Simulation summary

compound & symmetry & case & method & result \\
\hline
Cs₂PbHgCl₆ & C2/m & - & r²SCAN+rVV10 & shear modulus 7 GPa; Young's modulus 20 GPa \\
Ca₃UN₄ & I4/mmm & - & GGA-PBE & calculated least direct gap 1.44 eV \\
CeNiSb & P6₃/mmc & - & r2SCAN meta-GGA & density 7.71 g/cm³; energy above competing phases 40 meV/atom; cohesive energy 4.63 eV/atom; states at Fermi level 0.43 per eV per atom \\
InNbF₆ & R3̄ & - & r2SCAN meta-GGA & formation energy -3.02 eV per atom \\
ordered Sn₀.₅Ge₀.₅S & Cm & - & r²SCAN+rVV10 & calculated least direct gap 1.27 eV \\
Ti₄CN₃ & I4/mmm & - & r2SCAN meta-GGA & volume 9.6 Å³ per atom \\
Hg₂SO₄ & P2/c & - & GGA-PBE & calculated band gap 2.22 eV \\
U₂CP & R3̄m & - & r2SCAN meta-GGA & magnetic moment 0.00 μB per atom \\
Na₂CN₂ & C2/m & - & DD-RSH-CAM & calculated band gap 6.49 eV \\
MnBe₃ & Cmmm & no spin & GGA-PBE & density 3.82 g/cm³; cohesive energy 3.71 eV/atom; states at Fermi level 0.54 per eV per atom \\
SrSc₂ThO₆ & Pmn2₁ & - & r2SCAN meta-GGA & volume 13.2 Å³ per atom \\
CsBa₂IO₆ & P4/nmm & - & GGA-PBE & volume 18.0 Å³ per atom \\